Simulation summary

Formula & Case & Method & Remark & Result \\
\hline
otherwise hydrogen-covered In$_{0.25}$Ga$_{0.75}$N(0001) surface & reaction NH3(g) + CH3* → NH2* + CH4(g) (exchange with a surface group; the molecule's H atom bonds to the surface group's C atom, and the rest of the molecule stays on the surface) at a surface Ga atom, θ(H) = 3/4, H adsorbed on a neighbouring Ga atom, in-plane cell area 1.11 nm² & transition-state theory on rev-vdW-DF2//r2SCAN+rVV10 & not checked against measurements; one random arrangement of the alloy & log10 of the rate of crossing the barrier in s⁻¹ (from the gas at 1 Torr, per free site, 700 °C) 2.7; log10 of the rate of crossing the barrier in s⁻¹ (from the gas at 1 Torr, per free site, 900 °C) 2.7; log10 of the rate of crossing the barrier in s⁻¹ (from the gas at 1 Torr, per free site, 1100 °C) 2.7; log10 of the rate constant of crossing the barrier in s⁻¹ (from the adsorbed state, 700 °C) 6.1; log10 of the rate constant of crossing the barrier in s⁻¹ (from the adsorbed state, 900 °C) 7.2; log10 of the rate constant of crossing the barrier in s⁻¹ (from the adsorbed state, 1100 °C) 8.0 \\
Si$_{32}$C$_{16}$O$_{48}$H$_{32}$ model of organosilicate glass (SiCOH) in which one bridge in four is CH$_{2}$ & reaction Si-C + NH3 → Si-NH2 + H-C of one molecule with one Si-C bond, at a typical Si–C linkage of 1.87 Å, target Si bonded to 2 O and 2 C, leaving C to 2 H and 2 Si, with Si–C–X angles of 108°, 108° and 120° & rev-vdW-DF2 on r2SCAN+rVV10 geometries & not checked against measurements; the glass is a bond-switching model & energy of the molecule beside the bond before it reacts (relative to the free gas and the empty glass) -0.16 eV \\